Computed values

Task: estimate the HSE06 hybrid DFT result for an Al_Hf center in o-HfO2 in Pca2_1, No. 29 (charge +1, spin 1, about C1 symmetry, nucleus: O with 3 Hf at 2.00 to 2.22 Å, 2.67 Å from the atom with the most spin) (remark: a lower, rearranged state exists; the electron may be partly the host's own).
Answer: isotropic ¹⁷O HFCC -5.17 MHz, axial component of the ¹⁷O hyperfine tensor, (A∥ − A_iso)/2 -4.56 MHz, CQ(¹⁷O) 1.81 MHz, quadrupole asymmetry parameter 0.50, atomic spin population (Voronoi partitioning) 0.050 electrons and PAW-sphere s spin population of the atom 0.002 electrons